Computed values

We ran PBEsol on a neutral Mg-on-Ti antisite defect (Mg<sub>Ti</sub>) (site 3 of 3) in MgTi<sub>5</sub>Ni<sub>6</sub> [C2/m] (24-atom supercell, referenced to the pure elements) and found that its formation enthalpy is -0.1 eV.